DFT results

According to r2SCAN+rVV10, a wurtzite Al0.67Sc0.33N(0001) capacitor with short-circuited W(110) electrodes (8 cation planes thick, ordered alloy with zigzag chains of the rarer cation, bcc W strained to fit the film, abrupt single-domain model, with 1 N added for each outermost cation at its top interface, polarized away from the top interface) (remark: not checked against measurements; an electrode reconstructed; includes any change in the interface's reconstruction) has an energy relative to the stoichiometric interface (N2 reference at 0 K, uncorrected) of -0.59 eV per N added.

According to RPBE on r2SCAN+rVV10 geometries, the short-circuited TiN(111)/Pca2_1-ZrO2(001)/TiN(111) heterostructure with each electrode terminated by its Ti plane (8 cation planes thick, rock-salt TiN strained to fit the film, abrupt single-domain model, polarization counted from cubic fluorite, with 1/2 N added for each outermost cation at its top interface, polarized toward the top interface) (remark: not checked against measurements; includes any change in the interface's reconstruction) has an energy relative to the stoichiometric interface (N2 reference at 0 K, uncorrected) of -3.24 eV per N added.